DFT results

- alpha-aluminium oxide (R-3c), aluminum-site beryllium, μ_tot(q = +2) = 3 μB, μ_tot(q = +1) = 2 μB: r2SCAN + one-dimensional multiphonon theory with HSE06 coupling (remark: the spin is unsure; one charge would lose its carrier to a band; such values missed their lab check badly, and real capture can be far faster) direct non-radiative multiphonon capture cross-section for holes at 300 K, defect initially in charge state +1 1e-22 cm²